First-principles data

r2SCAN+rVV10 predicts that LiMgCl₃ in #11 has a ΔHf of -2.2 eV/atom.

r2SCAN+rVV10 predicts that the (110) face of LuRhPo in #216 has a surface formation energy of 1.2 J/m^2.

DFT-PBE gives V8Pt in P-3m1 a D_calc of 8.19 g/cm3, an energy relative to competing phases of 29 meV per atom, a cohesion energy of 5.59 eV/atom and an electronic density of states at the Fermi level N(EF) of 1.09 per eV per atom.

hybrid DFT (HSE06) predicts that CsNa3O2 in C2/m has a calculated band gap of 2.7 eV.

Our DFT code (PBEsol) predicts that Si: silicon with 1 P added and 3 Si removed, in charge state +1, structure 4105fe has a net change in energy since the start of -0.87 eV.

r2SCAN+rVV10 gives tetragonal SnO a ΔHf of -1.4 eV/atom. As measured, SnO (P4/nmm) has a formation enthalpy of -280.7 kJ/mol, or -1.455 eV/atom (298 K).

r2SCAN+rVV10 gives TlBi in #221 a ΔHf of 0.1 eV/atom.

DFT (r2SCAN) predicts that NaCuH2 in I-42d has a hydrogenic acceptor level depth EA − EV of 169.26 meV, an effective Bohr radius of a hydrogenic acceptor of 4.6 Å, an Eb (hydrogenic donor) of 78.86 meV, a donor Bohr radius of 9.7 Å and a static dielectric constant for point-charge screening of 9.5.

r2SCAN+rVV10 predicts that the (010) surface of PbSnI4 in C2/m (atoms: as cut) has an ionization energy (IE) calculated with a semilocal XC functional of 5.71 eV and an electron affinity χ from a semilocal functional of 3.49 eV.

DFT (r2SCAN) gives BaCaSiSe₂S₂ in #62 a ΔHf of -1.7 eV/atom.

r2SCAN+rVV10 predicts that KCl₃ in #165 has a volume of 26 Å3/atom.

band alignment in G0W0 (on r2SCAN's bands) gives the (101̄0) face of hexagonal ZnSe a G0W0 ionization potential of 6.89 eV and a one-shot GW electron affinity at the most stable facet of 4.05 eV. In experiments on ZnSe (F-43m), the ionisation energy is 6.82 eV (vacuum-cleaved surface). In experiments on ZnSe (cubic, F-43m), the electron affinity is 4.09 eV.

HSE06+D3 gives PbGeP₂S₆ in #4 a ΔHf of -0.4 eV/atom.

DFT-PBEsol gives YCu₂P₂ in #164 a ΔHf of -0.8 eV/atom.

DFT (r2SCAN) gives the (101) face of Na₂Pd₂Ag in #71 a surface formation energy of 0.6 J/m^2.

r2SCAN+rVV10 gives Be2Al2SnO7 in R32 a D_calc of 3.41 g/cm3, an energy relative to competing phases of 237 meV per atom and a cohesion energy of 5.90 eV/atom.

VASP (PBEsol with hybrid band edges) predicts that silicon grown at 900 °C under a hydrogen partial pressure of 10^0 bar with gallium and tin concentrations of 10^20.35 and 10^20 cm⁻³ respectively has a base-10 logarithm of the hole concentration per cm³ of 20.33, an acceptor binding energy of 0.0431 eV, a log₁₀ solid solubility (cm⁻³) of 19.47 and a chemical-potential supersaturation of 0.427 eV.

r2SCAN+rVV10 gives NaYCl4 in P3 a ΔHf of -2.5 eV/atom.

VASP (PBEsol with hybrid band edges) predicts that Ge with 37% Si, doped with 10^19.95 cm⁻³ Ga, grown at 800 °C has a base-10 logarithm of the hole concentration per cm³ of 19.95, a log₁₀ solid solubility (cm⁻³) of 20.25 and a chemical-potential supersaturation of -0.153 eV.

optB86b-vdW gives InGaSe₃ in #164 a magnetization M of 0.0 μB per atom.

r2SCAN+rVV10 predicts that CuInSeS in #24 has a magnetization M of 0.0 μB per atom.

VASP (PBEsol) predicts that a Σ5(210) aluminum grain boundary containing two Ni impurity atoms has a grain boundary energy of -0.248 J/m^2, a grain-boundary segregation energy E_seg of -0.959 eV per solute and a GB expansion of 0.677 Å.

DFT-PBE predicts that the (001) face of Ir₂Be in #139 has an E_vac − EF of 4.7 eV.

Our DFT code (PBE) predicts that the −0.5%-strained AlN/GaN heterojunction with a 14 ML barrier and a top contact of NbC (remark: planes in order from the GaN) has a 2DEG density of 20.7 10¹²/cm², a barrier height (mean) of 1.84 eV, a smallest out-of-plane buckling of a nitride atomic layer of 0.58 Å, a 2DEG depth z_2DEG of 12.1 Å and an energy difference between subbands of 0.330 eV.